Simulation summary

OFR2 gives W2TiMoS8 (Pmm2) a calculated band gap E_g of 0.00 eV. DFT-LDA predicts that Ga2AlAs3 (C2) has a calculated band gap E_g of 0.92 eV. r2SCAN+SOC predicts that a (110)-oriented NpTe surface (Fm-3m) (10.8 Å thick film) has a calculated band gap E_g of 0.00 eV. HSE12s gives the (010) surface of NbW3Mo6 (P21/m) (8.9 Å film) a calculated band gap E_g of 0.00 eV.